Q: What does r²SCAN ΔSCF on r²SCAN+rVV10 geometries give for a surface Cu atom (bonded to 2 H and 8 Cu; 0.1 Å above the adsorbate-free surface's top heavy atom) beside the adsorbed product of the step H2 → H* + H* (H2 dissociates at a bond to H) on bare Cu(100) surface (coverage 0.99 per nm²) (remark: the product may have lower forms)?
A: The BE(Cu 2p3/2) relative to the Fermi edge with single-line experimental calibration is 932.79 eV, the copper 2p3/2 core-electron binding energy shift (ΔCEBE) from the same level in the substrate is -0.01 eV, the initial-state contribution to the Cu 2p3/2 core-level shift relative to the substrate peak is -0.21 eV and the final-state contribution to the Cu 2p3/2 core-level shift relative to the substrate peak is 0.20 eV.

Q: What does HSE06 ΔSCF on r²SCAN+rVV10 geometries give for a surface Cu atom (bonded to 2 H and O, and to Si of the adsorbate; 0.3 Å below the adsorbate-free surface's top heavy atom) beside reacted SiH2(NEt2)2 (split into C8H21N2Si (on Cu and O) and H (on Cu)) on bare Cu2O(111) (coverage 0.81 per nm²) (remark: its lab check passed, but had no case like this; another termination may be more stable; the surface is metastable, as it has a lower form; includes a rearrangement of the slab; its calibration, in a metal, may not carry over; other products may be lower; less sure for a transition metal in a compound)?
A: The Cu 2p3/2 core-level binding energy (CLBE, from the surface's pre-adsorption vacuum level, aligned to one measured peak) is 938.23 eV.